Simulation summary

According to r²SCAN, a (110) film of Sc3BC3 (about 12 Å thick (on the ordered crystal's own axes)) has a calculated band gap of 0.00 eV.
At the rev-vdW-DF2 level, the (110) surface of Hf4VC5 [I4/mmm] (9.1 Å film) shows a calculated band gap of 0.00 eV.
At the GGA-PBEsol level, the B19 RhMo(100) surface (11.0 Å thick film) shows a calculated band gap of 0.00 eV. In the lab, bulk RhMo (phase not stated) shows a band gap of 0 eV (a metal, no gap).
According to DFT-LDA, a thin (10-10)-oriented layer of La2Mg6Ge3 (slab thickness of about 7 Å, indexed in the ordered cell, Ge atoms nearest the surface replaced with Sn) has a calculated band gap of 0.00 eV.
At the HSE level, a (010) film of MnCr2TaO8 (about 10 Å thick (on the ordered crystal's own axes)) (remark: not the ground state) shows a calculated band gap of 0.00 eV.
According to HSEsol, the NaIO3(100) surface [Pnma] (6.4 Å thick film) has a calculated band gap of 5.15 eV.
According to HISS, the K2TeBr4I2(001) surface [C2/m] (19.3 Å thick film) has a calculated band gap of 2.85 eV.
At the GGA-PBEsol level, GaSc4GeC2 [P-6m2] shows a calculated band gap of 0.00 eV.
At the mBEEF level, SnNiNb [F-43m] shows a calculated band gap of 0.00 eV.
At the TASK level, OsCr3S4 [P-1] shows a calculated band gap of 0.00 eV.
At the HSE level, the Sn3Y4La2O2(101) surface [I4/mmm] (13.7 Å thick film) shows a calculated band gap of 0.00 eV.
At the HISS level, Cu10PtAg [I4/mmm] shows a calculated band gap of 0.00 eV.